TiMoCo$_{3}$Pt$_{3}$ intermetallic in No. 115, ε$_{biax}$ = -2.25% in the (001) plane, all other strains zero; DFT (r2SCAN); calculated band-gap energy: 0.00 eV
AsBa$_{2}$Cu$_{2}$F$_{2}$Sb in No. 99, (001) plane strained biaxially by +2.4%; hybrid DFT (HSE06); calculated band-gap energy: 0.00 eV
ordered HfIrCoIn$_{0.5}$Ga$_{0.5}$ in No. 82; PBEsol+DMFT; calculated band-gap energy: 0.00 eV
FeIr$_{2}$NiTa$_{2}$Zn$_{2}$ in No. 115; DFT-PBEsol; calculated band-gap energy: 0.00 eV
ordered SnS$_{0.5}$Te$_{0.5}$ in No. 38; B3PW91; calculated band-gap energy: 0.80 eV
Pb4Mg2Se5Te in P-3m1, +2.4% biaxial strain in the (11-20) plane; DD-RSH-CAM; calculated band-gap energy: 0.68 eV
Rb2SrCdP2 in P-4m2; DFT (r2SCAN); calculated band-gap energy: 1.11 eV
Co$_{3}$Mo$_{2}$Al intermetallic in No. 123; DFT (LDA); calculated band-gap energy: 0.00 eV
manganese iridium rhodium telluride (Mn$_{3}$IrRhTe$_{8}$) in No. 8, under 4 GPa; hybrid DFT (HSE06) (remark: doubtful: it relaxed to a cell whose proportions differ from the given one's by over 8%); calculated band-gap energy: 0.00 eV
L12 AgCu$_{3}$; hybrid DFT (HSE06); calculated band-gap energy: 0.00 eV
Ti$_{2}$AuAg intermetallic in No. 51, constrained to the Zr$_{2}$AuAg lattice; DFT (r2SCAN); calculated band-gap energy: 0.00 eV
silver cadmium gallium sulfide (AgCd$_{2}$GaS$_{4}$) in No. 6, constrained to the AgCd$_{2}$GaSe$_{4}$ lattice; hybrid DFT (HSE06); calculated band-gap energy: 0.64 eV; vs experimental value: unstrained AgCd2GaS4 (orthorhombic, Pmn21): optical gap = 2.15 eV (300 K)
S$_{4}$Sn$_{3}$Te$_{4}$Ti in No. 5, (100) plane strained biaxially by +0.75%; DFT-PBEsol; calculated band-gap energy: 0.00 eV
C6H14AgN4O12 in P-1, (001)-plane biaxial strain: +2%; HSE06+D3(BJ); calculated band-gap energy: 0.00 eV
yttrium scandium bismuth selenide (Y$_{2}$Sc$_{2}$BiSe$_{3}$) in No. 65; DFT (r2SCAN); calculated band-gap energy: 0.00 eV
Br$_{2}$Cl$_{2}$Ge in No. 15, under 3 GPa; DD-RSH-CAM; calculated band-gap energy: 5.91 eV
S (sulfur) in No. 221; hybrid DFT (HSE06); calculated band-gap energy: 0.00 eV; vs experimental value: S (Fddd): band gap = 2.6 eV (300 K)
strontium niobium antimonide (SrNbSb$_{2}$) in No. 166; DFT (r2SCAN); calculated band-gap energy: 0.00 eV
Ti3Ni4Ge4 in Immm; SCAN+rVV10; calculated band-gap energy: 0.00 eV
C$_{6}$H$_{8}$B$_{2}$O$_{4}$ in No. 2; N12-SX; calculated band-gap energy: 4.32 eV
S$_{4}$Se$_{2}$Sn$_{2}$W in No. 2, ordered, space group C2/m; TM; calculated band-gap energy: 0.00 eV
Ca$_{4}$SSb$_{2}$ in No. 139; DFT (r2SCAN); calculated band-gap energy: 1.19 eV
Cs2NpBr6 in Fm-3m; sX-LDA; calculated band-gap energy: 2.31 eV
aluminum zirconium carbide (Al$_{4}$Zr$_{2}$C$_{5}$) in No. 166, [1-100] axis strained by +1.5%, remaining dimensions unchanged; DFT-PBEsol; calculated band-gap energy: 0.00 eV